[r²SCAN] Pt4SnSi3 (space group P21, monoclinic): heat of formation = -0.6 eV per atom